DFT results

| formula | symmetry | method | result |
|---|---|---|---|
| Sr2Co5B4 | Fmmm | DFT-r2SCAN | magnitude of e²qQ/h at the B site 0.503 MHz; position of the highest-frequency peak in the boron NQR spectrum 0.252 MHz |
| SnMoHf | I4mm, tetragonal | DFT-r2SCAN | magnitude of e²qQ/h at the Mo site 4.07 MHz; position of the highest-frequency peak in the molybdenum NQR spectrum 1.22 MHz; electric field gradient Vzz at Sn -6.08 ×10²¹ V/m²; quadrupole asymmetry parameter for tin 0.00 |